Relaxed structures from a DFT study of the reaction SiH3Cl(g) → SiH2Cl* + H* (dissociative adsorption; SiH2Cl goes to the Sn atom and H to the Ge atom) at neighbouring atoms of two dimers in one row (bare Ge and bare Sn) on clean Ge(001)-2×1

They can include metastable forms and reference structures, such as a clean host or a free molecule. Learned potentials proposed many of the starting structures, and made any amorphous part.

A slab (ClGe111H35SiSn), relaxed in r2SCAN+rVV10 with the first 64 atoms held:
149
Lattice="16.001 0 0 0 16.001 0 0 0 27.5" pbc="T T F"
H 2 0.829 6
H 6 0.829 6
H 10.001 0.829 6
H 14.001 0.829 6
H 2 3.171 6
H 6 3.171 6
H 10.001 3.171 6
H 14.001 3.171 6
H 2 4.829 6
H 6 4.829 6
H 10.001 4.829 6
H 14.001 4.829 6
H 2 7.171 6
H 6 7.171 6
H 10.001 7.171 6
H 14.001 7.171 6
H 2 8.83 6
H 6 8.83 6
H 10.001 8.83 6
H 14.001 8.83 6
H 2 11.172 6
H 6 11.172 6
H 10.001 11.172 6
H 14.001 11.172 6
H 2 12.83 6
H 6 12.83 6
H 10.001 12.83 6
H 14.001 12.83 6
H 2 15.172 6
H 6 15.172 6
H 10.001 15.172 6
H 14.001 15.172 6
Ge 2 2 7
Ge 6 2 7
Ge 10.001 2 7
Ge 14.001 2 7
Ge 2 6 7
Ge 6 6 7
Ge 10.001 6 7
Ge 14.001 6 7
Ge 2 10.001 7
Ge 6 10.001 7
Ge 10.001 10.001 7
Ge 14.001 10.001 7
Ge 2 14.001 7
Ge 6 14.001 7
Ge 10.001 14.001 7
Ge 14.001 14.001 7
Ge 0 2 8.414
Ge 4 2 8.414
Ge 8.001 2 8.414
Ge 12.001 2 8.414
Ge 0 6 8.414
Ge 4 6 8.414
Ge 8.001 6 8.414
Ge 12.001 6 8.414
Ge 0 10.001 8.414
Ge 4 10.001 8.414
Ge 8.001 10.001 8.414
Ge 12.001 10.001 8.414
Ge 0 14.001 8.414
Ge 4 14.001 8.414
Ge 8.001 14.001 8.414
Ge 12.001 14.001 8.414
Ge 4.063 0.002 9.82
Ge 15.989 0.001 9.822
Ge 4.011 4.001 9.825
Ge 7.932 4.001 9.825
Ge 12.01 3.999 9.823
Ge 15.935 4 9.823
Ge 4.062 7.997 9.82
Ge 7.991 8.002 9.828
Ge 12.059 8 9.825
Ge 15.99 7.999 9.821
Ge 4.018 12.001 9.826
Ge 7.938 12.001 9.826
Ge 12.017 12.003 9.819
Ge 15.939 12.002 9.82
Ge 7.992 15.999 9.83
Ge 12.059 15.999 9.828
Ge 2.034 0.003 11.143
Ge 1.964 4.003 11.145
Ge 9.965 3.997 11.144
Ge 2.033 8 11.143
Ge 1.969 12.002 11.139
Ge 9.977 12.002 11.139
Ge 10.034 8.008 11.159
Ge 10.033 15.984 11.166
Ge 6.028 0.007 11.324
Ge 14.033 0.003 11.323
Ge 5.964 4.005 11.334
Ge 13.966 3.998 11.324
Ge 6.025 7.992 11.322
Ge 14.032 7.996 11.318
Ge 5.973 12 11.336
Ge 13.972 12.004 11.32
Ge 2 2.003 12.534
Ge 9.999 1.997 12.541
Ge 1.998 6.002 12.537
Ge 9.988 5.994 12.537
Ge 1.994 10.003 12.529
Ge 10 10.023 12.54
Ge 1.999 14.002 12.529
Ge 9.993 13.973 12.56
Ge 5.998 2.005 12.791
Ge 14.001 2 12.786
Ge 5.995 6.003 12.802
Ge 13.991 5.997 12.78
Ge 5.991 9.985 12.78
Ge 13.999 9.999 12.766
Ge 5.995 14.014 12.784
Ge 14.006 14.006 12.778
Ge 3.912 1.878 14.13
Ge 11.919 1.874 14.129
Ge 0.084 2.13 14.126
Ge 8.079 2.157 14.136
Ge 8.088 5.846 14.132
Ge 0.071 5.862 14.119
Ge 3.907 6.138 14.14
Ge 11.91 6.131 14.121
Ge 3.906 9.872 14.124
Ge 11.93 9.869 14.115
Ge 0.072 10.137 14.111
Ge 8.082 10.085 14.096
Ge 0.086 13.873 14.12
Ge 8.064 13.921 14.139
Ge 3.911 14.138 14.124
Ge 11.932 14.127 14.128
Ge 0.984 0.001 14.911
Ge 8.989 0.039 14.893
Ge 3.01 4.007 14.921
Ge 11.017 4.002 14.911
Ge 0.949 8.001 14.89
Ge 8.976 7.972 14.942
Ge 3.013 12.006 14.905
Ge 11.115 11.996 14.969
Ge 3.374 0.004 15.741
Ge 11.374 0.001 15.732
Ge 0.614 4.001 15.741
Ge 3.323 8.011 15.732
Ge 11.402 8.002 15.745
Ge 0.619 12 15.731
Ge 8.634 4.003 15.755
Sn 8.565 11.978 15.978
H 6.086 9.073 16.659
H 8.301 8.107 16.939
Si 6.912 8.217 17.532
Cl 6.153 6.323 17.597
H 7.044 8.75 18.903

A slab (ClGe111H35SiSn), relaxed in r2SCAN+rVV10 with the first 64 atoms held:
149
Lattice="16.001 0 0 0 16.001 0 0 0 27.5" pbc="T T F"
H 2 0.829 6
H 6 0.829 6
H 10.001 0.829 6
H 14.001 0.829 6
H 2 3.171 6
H 6 3.171 6
H 10.001 3.171 6
H 14.001 3.171 6
H 2 4.829 6
H 6 4.829 6
H 10.001 4.829 6
H 14.001 4.829 6
H 2 7.171 6
H 6 7.171 6
H 10.001 7.171 6
H 14.001 7.171 6
H 2 8.83 6
H 6 8.83 6
H 10.001 8.83 6
H 14.001 8.83 6
H 2 11.172 6
H 6 11.172 6
H 10.001 11.172 6
H 14.001 11.172 6
H 2 12.83 6
H 6 12.83 6
H 10.001 12.83 6
H 14.001 12.83 6
H 2 15.172 6
H 6 15.172 6
H 10.001 15.172 6
H 14.001 15.172 6
Ge 2 2 7
Ge 6 2 7
Ge 10.001 2 7
Ge 14.001 2 7
Ge 2 6 7
Ge 6 6 7
Ge 10.001 6 7
Ge 14.001 6 7
Ge 2 10.001 7
Ge 6 10.001 7
Ge 10.001 10.001 7
Ge 14.001 10.001 7
Ge 2 14.001 7
Ge 6 14.001 7
Ge 10.001 14.001 7
Ge 14.001 14.001 7
Ge 0 2 8.414
Ge 4 2 8.414
Ge 8.001 2 8.414
Ge 12.001 2 8.414
Ge 0 6 8.414
Ge 4 6 8.414
Ge 8.001 6 8.414
Ge 12.001 6 8.414
Ge 0 10.001 8.414
Ge 4 10.001 8.414
Ge 8.001 10.001 8.414
Ge 12.001 10.001 8.414
Ge 0 14.001 8.414
Ge 4 14.001 8.414
Ge 8.001 14.001 8.414
Ge 12.001 14.001 8.414
Ge 4.062 0.002 9.821
Ge 7.992 -0.001 9.83
Ge 12.058 -0.001 9.828
Ge 15.988 0.002 9.823
Ge 4.011 4 9.824
Ge 7.934 4.001 9.824
Ge 12.014 3.997 9.819
Ge 15.936 4 9.823
Ge 4.061 7.998 9.819
Ge 7.99 8.002 9.827
Ge 12.059 8.002 9.824
Ge 15.988 8 9.822
Ge 4.019 12 9.828
Ge 7.939 12 9.827
Ge 12.015 12.002 9.821
Ge 15.939 12.001 9.821
Ge 2.033 0.001 11.143
Ge 1.966 4 11.144
Ge 9.971 3.993 11.136
Ge 2.032 8 11.142
Ge 1.969 12 11.142
Ge 9.975 11.999 11.144
Ge 10.033 8.012 11.157
Ge 10.033 15.985 11.167
Ge 6.027 0.007 11.323
Ge 14.031 0.004 11.325
Ge 5.966 4.005 11.33
Ge 13.967 3.998 11.324
Ge 6.025 7.997 11.32
Ge 14.031 7.997 11.32
Ge 5.974 12 11.339
Ge 13.972 12.003 11.322
Ge 1.998 2 12.535
Ge 9.996 1.999 12.542
Ge 1.996 6.002 12.533
Ge 10.001 5.992 12.516
Ge 1.996 9.999 12.533
Ge 9.997 10.021 12.55
Ge 1.999 14 12.531
Ge 9.995 13.974 12.56
Ge 5.997 2.006 12.79
Ge 13.997 2.002 12.788
Ge 5.997 6.004 12.792
Ge 13.99 5.996 12.78
Ge 5.995 9.984 12.786
Ge 13.998 9.999 12.77
Ge 5.996 14.016 12.784
Ge 14.005 14.006 12.779
Ge 3.911 1.873 14.129
Ge 11.913 1.88 14.133
Ge 0.082 2.128 14.127
Ge 8.075 2.165 14.139
Ge 0.072 5.86 14.117
Ge 8.105 5.855 14.095
Ge 3.906 6.131 14.131
Ge 11.907 6.134 14.119
Ge 3.908 9.869 14.128
Ge 11.929 9.871 14.122
Ge 0.073 10.137 14.115
Ge 8.083 10.092 14.115
Ge 0.086 13.871 14.122
Ge 8.066 13.927 14.137
Ge 3.913 14.136 14.125
Ge 11.932 14.127 14.13
Ge 0.983 -0.001 14.913
Ge 8.988 0.046 14.893
Ge 3.009 4 14.916
Ge 11.009 4.009 14.917
Ge 0.943 7.998 14.896
Ge 3.016 12.004 14.909
Ge 8.977 7.974 14.963
Ge 11.108 11.999 14.972
Ge 3.374 0.001 15.742
Ge 11.372 0.004 15.733
Ge 0.616 3.999 15.74
Ge 8.618 4.029 15.742
Ge 3.321 8.002 15.729
Ge 0.622 12 15.735
Ge 11.408 8.001 15.752
Sn 8.561 11.996 15.993
H 6.157 9.189 16.528
H 6.169 6.708 16.562
H 8.217 7.966 16.854
Si 6.712 7.959 17.124
Cl 6.498 7.989 19.151

A slab (ClGe111H35SiSn), relaxed in r2SCAN+rVV10 with the first 64 atoms held:
149
Lattice="16.001 0 0 0 16.001 0 0 0 27.5" pbc="T T F"
H 2 0.829 6
H 6 0.829 6
H 10.001 0.829 6
H 14.001 0.829 6
H 2 3.171 6
H 6 3.171 6
H 10.001 3.171 6
H 14.001 3.171 6
H 2 4.829 6
H 6 4.829 6
H 10.001 4.829 6
H 14.001 4.829 6
H 2 7.171 6
H 6 7.171 6
H 10.001 7.171 6
H 14.001 7.171 6
H 2 8.83 6
H 6 8.83 6
H 10.001 8.83 6
H 14.001 8.83 6
H 2 11.172 6
H 6 11.172 6
H 10.001 11.172 6
H 14.001 11.172 6
H 2 12.83 6
H 6 12.83 6
H 10.001 12.83 6
H 14.001 12.83 6
H 2 15.172 6
H 6 15.172 6
H 10.001 15.172 6
H 14.001 15.172 6
Ge 2 2 7
Ge 6 2 7
Ge 10.001 2 7
Ge 14.001 2 7
Ge 2 6 7
Ge 6 6 7
Ge 10.001 6 7
Ge 14.001 6 7
Ge 2 10.001 7
Ge 6 10.001 7
Ge 10.001 10.001 7
Ge 14.001 10.001 7
Ge 2 14.001 7
Ge 6 14.001 7
Ge 10.001 14.001 7
Ge 14.001 14.001 7
Ge 0 2 8.414
Ge 4 2 8.414
Ge 8.001 2 8.414
Ge 12.001 2 8.414
Ge 0 6 8.414
Ge 4 6 8.414
Ge 8.001 6 8.414
Ge 12.001 6 8.414
Ge 0 10.001 8.414
Ge 4 10.001 8.414
Ge 8.001 10.001 8.414
Ge 12.001 10.001 8.414
Ge 0 14.001 8.414
Ge 4 14.001 8.414
Ge 8.001 14.001 8.414
Ge 12.001 14.001 8.414
Ge 4.061 0.003 9.819
Ge 7.992 -0.001 9.829
Ge 12.058 -0.001 9.827
Ge 15.987 0.002 9.823
Ge 4.01 4 9.823
Ge 7.934 4 9.822
Ge 12.013 3.997 9.822
Ge 15.935 4 9.822
Ge 4.062 7.998 9.82
Ge 7.992 8.003 9.828
Ge 12.057 8.002 9.827
Ge 15.988 8 9.823
Ge 4.017 12 9.826
Ge 7.939 12 9.826
Ge 12.016 12.001 9.822
Ge 15.938 12.001 9.822
Ge 2.032 0.002 11.142
Ge 1.964 4.001 11.143
Ge 9.968 3.994 11.137
Ge 2.033 8.001 11.142
Ge 1.969 12 11.142
Ge 9.976 11.996 11.143
Ge 10.032 8.013 11.163
Ge 10.033 15.986 11.165
Ge 6.025 0.01 11.319
Ge 14.031 0.003 11.325
Ge 5.965 4.004 11.327
Ge 13.969 3.999 11.328
Ge 6.026 7.997 11.32
Ge 14.031 7.997 11.323
Ge 5.973 12.002 11.334
Ge 13.972 12 11.326
Ge 1.997 2 12.533
Ge 9.995 1.999 12.542
Ge 1.998 6.001 12.533
Ge 9.989 5.991 12.523
Ge 1.999 10.001 12.533
Ge 1.998 14.001 12.529
Ge 9.989 10.024 12.558
Ge 9.996 13.974 12.552
Ge 5.996 2.007 12.787
Ge 13.998 2 12.789
Ge 5.999 6.002 12.789
Ge 13.995 5.998 12.786
Ge 5.996 9.99 12.782
Ge 14.001 9.995 12.779
Ge 5.992 14.019 12.777
Ge 14.004 14.004 12.78
Ge 3.911 1.875 14.126
Ge 11.913 1.875 14.134
Ge 0.083 2.128 14.127
Ge 8.072 2.171 14.139
Ge 0.082 5.87 14.126
Ge 8.094 5.859 14.109
Ge 3.913 6.133 14.127
Ge 11.903 6.121 14.114
Ge 3.915 9.87 14.125
Ge 11.926 9.869 14.129
Ge 0.084 10.127 14.122
Ge 8.071 10.097 14.124
Ge 0.086 13.871 14.122
Ge 8.064 13.936 14.12
Ge 3.911 14.137 14.122
Ge 11.927 14.119 14.126
Ge 0.984 -0.001 14.912
Ge 8.984 0.051 14.886
Ge 3.011 4.004 14.912
Ge 11.003 4 14.919
Ge 0.982 7.999 14.914
Ge 3.017 12.003 14.905
Ge 8.951 7.979 14.961
Ge 11.103 11.995 14.979
Ge 3.374 0.003 15.738
Ge 0.621 4 15.739
Ge 3.374 8.003 15.74
Ge 11.387 7.986 15.732
Ge 0.626 11.999 15.732
Ge 11.366 15.998 15.729
Ge 8.615 4.025 15.75
Sn 8.545 12.019 15.985
Cl 7.714 7.986 17.5
H 9.921 9.779 18.07
Si 9.194 8.711 18.783
H 10.069 7.58 19.142
H 8.469 9.235 19.958

A slab (ClGe111H37SiSn), relaxed in r2SCAN+rVV10 with the first 64 atoms held:
151
Lattice="16.001 0 0 0 16.001 0 0 0 27.5" pbc="T T F"
H 2 0.829 6
H 6 0.829 6
H 10.001 0.829 6
H 14.001 0.829 6
H 2 3.171 6
H 6 3.171 6
H 10.001 3.171 6
H 14.001 3.171 6
H 2 4.829 6
H 6 4.829 6
H 10.001 4.829 6
H 14.001 4.829 6
H 2 7.171 6
H 6 7.171 6
H 10.001 7.171 6
H 14.001 7.171 6
H 2 8.83 6
H 6 8.83 6
H 10.001 8.83 6
H 14.001 8.83 6
H 2 11.172 6
H 6 11.172 6
H 10.001 11.172 6
H 14.001 11.172 6
H 2 12.83 6
H 6 12.83 6
H 10.001 12.83 6
H 14.001 12.83 6
H 2 15.172 6
H 6 15.172 6
H 10.001 15.172 6
H 14.001 15.172 6
Ge 2 2 7
Ge 6 2 7
Ge 10.001 2 7
Ge 14.001 2 7
Ge 2 6 7
Ge 6 6 7
Ge 10.001 6 7
Ge 14.001 6 7
Ge 2 10.001 7
Ge 6 10.001 7
Ge 10.001 10.001 7
Ge 14.001 10.001 7
Ge 2 14.001 7
Ge 6 14.001 7
Ge 10.001 14.001 7
Ge 14.001 14.001 7
Ge 0 2 8.414
Ge 4 2 8.414
Ge 8.001 2 8.414
Ge 12.001 2 8.414
Ge 0 6 8.414
Ge 4 6 8.414
Ge 8.001 6 8.414
Ge 12.001 6 8.414
Ge 0 10.001 8.414
Ge 4 10.001 8.414
Ge 8.001 10.001 8.414
Ge 12.001 10.001 8.414
Ge 0 14.001 8.414
Ge 4 14.001 8.414
Ge 8.001 14.001 8.414
Ge 12.001 14.001 8.414
Ge 4.055 0.004 9.817
Ge 7.992 0.003 9.824
Ge 12.057 0.002 9.826
Ge 15.983 0.001 9.826
Ge 4.018 4.001 9.827
Ge 7.941 3.999 9.825
Ge 12.014 3.995 9.821
Ge 15.942 3.999 9.821
Ge 4.058 7.998 9.821
Ge 7.984 8 9.821
Ge 12.047 8.001 9.823
Ge 15.987 8 9.824
Ge 4.019 12 9.829
Ge 7.955 12.001 9.825
Ge 12.019 12.001 9.823
Ge 15.94 12.002 9.824
Ge 2.029 0 11.144
Ge 1.97 4.001 11.144
Ge 9.975 3.996 11.145
Ge 2.03 8.001 11.146
Ge 1.971 12.001 11.146
Ge 10.019 8.009 11.151
Ge 9.984 11.993 11.152
Ge 10.029 15.988 11.159
Ge 6.022 0.017 11.31
Ge 5.975 4.011 11.334
Ge 13.973 3.993 11.321
Ge 6.023 7.989 11.321
Ge 14.02 8.002 11.317
Ge 5.987 11.996 11.328
Ge 13.974 12.007 11.33
Ge 14.026 15.998 11.331
Ge 1.999 2 12.533
Ge 9.998 1.996 12.549
Ge 2 6 12.535
Ge 9.967 5.993 12.507
Ge 2 10.001 12.537
Ge 10 10.004 12.53
Ge 1.999 14.001 12.534
Ge 10.043 13.989 12.531
Ge 5.995 2.007 12.788
Ge 14.003 2 12.791
Ge 6.019 6.002 12.807
Ge 14.015 5.997 12.768
Ge 5.991 9.988 12.779
Ge 14.004 9.995 12.779
Ge 5.973 14.02 12.757
Ge 13.989 14.007 12.8
Ge 8.077 14.066 14.044
Ge 3.91 1.878 14.128
Ge 11.922 1.857 14.145
Ge 0.088 2.128 14.129
Ge 8.069 2.185 14.147
Ge 0.087 5.87 14.131
Ge 8.129 5.898 14.114
Ge 11.903 6.02 14.058
Ge 3.918 6.135 14.128
Ge 3.914 9.871 14.132
Ge 8.097 9.943 14.065
Ge 11.896 9.997 14.074
Ge 0.083 10.131 14.127
Ge 0.083 13.871 14.124
Ge 3.911 14.139 14.131
Ge 11.897 14.097 14.128
Ge 9.04 0.108 14.924
Ge 3.013 4.009 14.915
Ge 10.962 3.951 14.943
Ge 0.979 8.002 14.917
Ge 3.018 12.004 14.914
Ge 0.986 15.998 14.917
Ge 8.719 7.942 15.313
Ge 11.214 8.001 15.332
Ge 11.43 12.027 15.361
Sn 8.768 12.015 15.531
Ge 3.378 0.009 15.745
Ge 0.622 3.999 15.744
Ge 8.577 4.044 15.747
Ge 3.371 8 15.745
Ge 0.624 12.004 15.739
Ge 11.42 15.979 15.744
H 8.21 7.978 16.763
H 11.785 7.969 16.759
H 12.059 11.991 16.765
H 6.334 11.64 17.878
Si 7.781 11.969 17.907
H 7.972 13.253 18.625
Cl 8.747 10.489 18.971

A slab (ClGe111H35SiSn), relaxed in r2SCAN+rVV10 with the first 64 atoms held:
149
Lattice="16.001 0 0 0 16.001 0 0 0 27.5" pbc="T T F"
H 2 0.829 6
H 6 0.829 6
H 10.001 0.829 6
H 14.001 0.829 6
H 2 3.171 6
H 6 3.171 6
H 10.001 3.171 6
H 14.001 3.171 6
H 2 4.829 6
H 6 4.829 6
H 10.001 4.829 6
H 14.001 4.829 6
H 2 7.171 6
H 6 7.171 6
H 10.001 7.171 6
H 14.001 7.171 6
H 2 8.83 6
H 6 8.83 6
H 10.001 8.83 6
H 14.001 8.83 6
H 2 11.172 6
H 6 11.172 6
H 10.001 11.172 6
H 14.001 11.172 6
H 2 12.83 6
H 6 12.83 6
H 10.001 12.83 6
H 14.001 12.83 6
H 2 15.172 6
H 6 15.172 6
H 10.001 15.172 6
H 14.001 15.172 6
Ge 2 2 7
Ge 6 2 7
Ge 10.001 2 7
Ge 14.001 2 7
Ge 2 6 7
Ge 6 6 7
Ge 10.001 6 7
Ge 14.001 6 7
Ge 2 10.001 7
Ge 6 10.001 7
Ge 10.001 10.001 7
Ge 14.001 10.001 7
Ge 2 14.001 7
Ge 6 14.001 7
Ge 10.001 14.001 7
Ge 14.001 14.001 7
Ge 0 2 8.414
Ge 4 2 8.414
Ge 8.001 2 8.414
Ge 12.001 2 8.414
Ge 0 6 8.414
Ge 4 6 8.414
Ge 8.001 6 8.414
Ge 12.001 6 8.414
Ge 0 10.001 8.414
Ge 4 10.001 8.414
Ge 8.001 10.001 8.414
Ge 12.001 10.001 8.414
Ge 0 14.001 8.414
Ge 4 14.001 8.414
Ge 8.001 14.001 8.414
Ge 12.001 14.001 8.414
Ge 4.051 0.006 9.812
Ge 12.061 0 9.823
Ge 15.989 0.004 9.818
Ge 4.014 4.002 9.827
Ge 7.939 4 9.828
Ge 12.009 3.995 9.826
Ge 15.934 4.001 9.824
Ge 4.062 7.997 9.818
Ge 7.996 8.004 9.835
Ge 12.058 8.002 9.827
Ge 15.991 7.998 9.822
Ge 4.018 12 9.826
Ge 7.947 12 9.825
Ge 12.019 12 9.823
Ge 15.94 12 9.822
Ge 7.987 15.999 9.825
Ge 2.028 0.003 11.142
Ge 1.964 4.003 11.143
Ge 2.035 7.997 11.143
Ge 1.97 11.997 11.143
Ge 9.982 11.97 11.149
Ge 9.969 4 11.154
Ge 10.042 7.989 11.173
Ge 10.032 15.989 11.154
Ge 6.013 0.027 11.304
Ge 14.034 0.016 11.316
Ge 5.97 4.021 11.335
Ge 13.966 4.007 11.329
Ge 6.022 7.985 11.32
Ge 14.034 7.987 11.317
Ge 5.981 11.994 11.33
Ge 13.973 11.995 11.327
Ge 1.995 2.001 12.532
Ge 10.001 1.984 12.546
Ge 1.997 6 12.539
Ge 1.994 9.998 12.533
Ge 1.995 14.001 12.525
Ge 10.001 13.966 12.527
Ge 9.971 5.982 12.552
Ge 9.975 10.005 12.565
Ge 5.946 14.03 12.743
Ge 5.986 2.016 12.783
Ge 13.996 2.008 12.788
Ge 6.025 6.008 12.819
Ge 13.975 6.001 12.797
Ge 5.977 9.98 12.775
Ge 14.001 9.982 12.772
Ge 14.021 14.017 12.761
Ge 8.034 14.115 14.039
Ge 3.904 1.886 14.127
Ge 11.912 1.906 14.137
Ge 0.08 2.137 14.128
Ge 8.058 2.227 14.136
Ge 0.072 5.872 14.123
Ge 8.124 5.946 14.141
Ge 3.919 6.141 14.129
Ge 11.891 6.16 14.141
Ge 11.93 9.799 14.123
Ge 3.905 9.865 14.129
Ge 8.059 9.873 14.086
Ge 0.078 10.123 14.119
Ge 0.087 13.879 14.119
Ge 3.897 14.143 14.129
Ge 11.944 14.172 14.094
Ge 0.981 0.01 14.912
Ge 9.014 0.154 14.918
Ge 3.008 4.018 14.915
Ge 10.987 4.035 14.91
Ge 0.977 7.996 14.915
Ge 3.012 12.001 14.904
Ge 11.299 11.991 14.921
Ge 8.809 7.943 15.38
Sn 8.673 12.017 15.466
Ge 3.372 0.015 15.743
Ge 11.402 0.019 15.739
Ge 0.616 4.008 15.74
Ge 8.606 4.067 15.732
Ge 3.367 8.001 15.747
Ge 0.617 12 15.728
Ge 11.355 7.993 15.802
H 8.079 7.981 16.74
Si 8.418 11.892 18.023
H 7.081 11.418 18.451
Cl 9.819 10.502 18.632
H 8.725 13.18 18.688

A slab (ClGe111H35SiSn), relaxed in r2SCAN+rVV10 with the first 64 atoms held:
149
Lattice="16.001 0 0 0 16.001 0 0 0 27.5" pbc="T T F"
H 2 0.829 6
H 6 0.829 6
H 10.001 0.829 6
H 14.001 0.829 6
H 2 3.171 6
H 6 3.171 6
H 10.001 3.171 6
H 14.001 3.171 6
H 2 4.829 6
H 6 4.829 6
H 10.001 4.829 6
H 14.001 4.829 6
H 2 7.171 6
H 6 7.171 6
H 10.001 7.171 6
H 14.001 7.171 6
H 2 8.83 6
H 6 8.83 6
H 10.001 8.83 6
H 14.001 8.83 6
H 2 11.172 6
H 6 11.172 6
H 10.001 11.172 6
H 14.001 11.172 6
H 2 12.83 6
H 6 12.83 6
H 10.001 12.83 6
H 14.001 12.83 6
H 2 15.172 6
H 6 15.172 6
H 10.001 15.172 6
H 14.001 15.172 6
Ge 2 2 7
Ge 6 2 7
Ge 10.001 2 7
Ge 14.001 2 7
Ge 2 6 7
Ge 6 6 7
Ge 10.001 6 7
Ge 14.001 6 7
Ge 2 10.001 7
Ge 6 10.001 7
Ge 10.001 10.001 7
Ge 14.001 10.001 7
Ge 2 14.001 7
Ge 6 14.001 7
Ge 10.001 14.001 7
Ge 14.001 14.001 7
Ge 0 2 8.414
Ge 4 2 8.414
Ge 8.001 2 8.414
Ge 12.001 2 8.414
Ge 0 6 8.414
Ge 4 6 8.414
Ge 8.001 6 8.414
Ge 12.001 6 8.414
Ge 0 10.001 8.414
Ge 4 10.001 8.414
Ge 8.001 10.001 8.414
Ge 12.001 10.001 8.414
Ge 0 14.001 8.414
Ge 4 14.001 8.414
Ge 8.001 14.001 8.414
Ge 12.001 14.001 8.414
Ge 4.054 0.004 9.816
Ge 7.99 0.002 9.824
Ge 12.056 0.001 9.826
Ge 15.984 0.001 9.824
Ge 4.016 4 9.825
Ge 7.94 4 9.824
Ge 12.015 3.996 9.821
Ge 15.942 3.999 9.82
Ge 4.059 7.998 9.819
Ge 7.985 8.001 9.825
Ge 12.047 8.001 9.826
Ge 15.987 8 9.823
Ge 4.019 12.001 9.827
Ge 7.956 11.999 9.83
Ge 12.019 12 9.826
Ge 15.941 12.002 9.823
Ge 2.029 0.001 11.143
Ge 1.97 4 11.143
Ge 9.976 3.993 11.142
Ge 2.031 8 11.145
Ge 1.971 12.001 11.144
Ge 10.022 8.002 11.161
Ge 9.989 11.986 11.166
Ge 10.028 15.986 11.158
Ge 6.02 0.019 11.308
Ge 14.027 0.002 11.327
Ge 5.971 4.009 11.331
Ge 13.974 3.994 11.319
Ge 6.021 7.989 11.321
Ge 14.022 8.001 11.316
Ge 5.983 11.999 11.327
Ge 13.976 12.01 11.33
Ge 1.999 2 12.533
Ge 9.999 1.993 12.544
Ge 2 6 12.534
Ge 9.956 5.989 12.517
Ge 1.997 10.001 12.535
Ge 1.998 14.002 12.533
Ge 10.031 13.983 12.54
Ge 9.97 9.993 12.557
Ge 5.994 2.007 12.787
Ge 14.003 2.002 12.788
Ge 6.012 5.998 12.803
Ge 14.017 5.997 12.768
Ge 5.978 9.991 12.775
Ge 14.011 9.995 12.776
Ge 5.969 14.024 12.756
Ge 13.992 14.013 12.795
Ge 3.91 1.878 14.128
Ge 11.92 1.873 14.135
Ge 0.087 2.13 14.128
Ge 8.07 2.191 14.141
Ge 0.087 5.869 14.129
Ge 8.112 5.89 14.116
Ge 11.913 6.037 14.068
Ge 3.916 6.135 14.127
Ge 3.908 9.871 14.129
Ge 8.06 9.944 14.088
Ge 11.916 10.008 14.085
Ge 0.084 10.132 14.127
Ge 0.082 13.874 14.122
Ge 3.909 14.14 14.131
Ge 8.063 14.072 14.053
Ge 11.907 14.118 14.125
Ge 0.985 0 14.915
Ge 9.038 0.114 14.918
Ge 3.012 4.009 14.915
Ge 10.966 3.968 14.934
Ge 0.981 8.001 14.914
Ge 3.017 12.005 14.913
Ge 8.693 7.935 15.311
Ge 11.213 8.012 15.354
Ge 11.454 12.043 15.373
Sn 8.769 12.02 15.534
Ge 3.377 0.009 15.745
Ge 0.62 3.999 15.744
Ge 8.581 4.042 15.749
Ge 3.373 8.001 15.744
Ge 0.622 12.006 15.738
Ge 11.418 15.998 15.734
H 8.179 7.96 16.761
H 6.31 11.688 17.869
Si 7.761 11.999 17.902
H 7.964 13.284 18.613
Cl 8.698 10.511 18.984
